First-principles data

r2SCAN gives a neutral N vacancy (site 2 of 3) in Al5GaN6 in P31m (36-atom cell) a net spin magnetisation per cell of 1 μB and a highest spin magnetic moment among all atomic sites of 0.051 μB.
r2SCAN gives a bromine atom occupying a sulfur lattice site (Br(S)) (next to 3 Mg and 3 Sn) in SnMg2S3 in P-3m1, #164 (1 in 27) (remark: doubtful) a net spin magnetisation per cell of 1 μB.
PBE gives the neutral silicon vacancy (V(Si)) (site 1 of 11) in GeSi11 in Cm, #8 (36-atom cell) (remark: doubtful) a net spin magnetisation per cell of 0.100 μB and a highest spin magnetic moment among all atomic sites of 0.015 μB.
PBE predicts that a germanium atom occupying a nitrogen lattice site (Ge(N)) (site 2 of 2) in β-Sn3N4 (1 in 16) (remark: doubtful) has a net spin magnetisation per cell of 0.323 μB and a highest spin magnetic moment among all atomic sites of 0.015 μB.
PBEsol gives an antimony atom occupying a selenium lattice site (Sb(Se)) in defect chalcopyrite Ga2HgSe4 (1 in 20) a net spin magnetisation per cell of 1 μB and a highest spin magnetic moment among all atomic sites of 0.189 μB.
HSE06 gives an antimony atom occupying a selenium lattice site (Sb(Se)) in CdBeSeTe in P3m1, #156 (11.1% Sb) a net spin magnetisation per cell of 1 μB and a highest spin magnetic moment among all atomic sites of 0.245 μB.
PBE predicts that the neutral gallium vacancy (V(Ga)) in Al2GaInN4 in P-42m, #111 (32-atom cell) has a net spin magnetisation per cell of 3 μB and a highest spin magnetic moment among all atomic sites of 0.405 μB.
PBEsol gives an indium atom occupying a tin lattice site (In(Sn)) in SnGe7 in P3m1, #156 (1 in 4) (remark: doubtful) a net spin magnetisation per cell of 0.183 μB and a highest spin magnetic moment among all atomic sites of 0.010 μB.